DFT results

When fluorinated α-Al2O3(0001), with 15.3 bridging F per nm², after replacing 4.4 O per nm² by 2 F each (1.37 nm² cell) is calculated with r²SCAN+rVV10 (remark: a rebuilt layer, which a real surface needn't reach; from a provisional projection), the mean ICOHP of the intact back bonds to F before the modification (lifted surface Al bonded to 2 F of the added atoms) is -5.74 eV and the mean ICOHP of the intact back bonds to F after the modification (lifted surface Al bonded to 2 F of the added atoms) is -5.22 eV.